Calculated properties

Ta4GaTe4S4 (F-43m) by DFT (PBEsol) => formation energy from the elements -0.73 eV atom⁻¹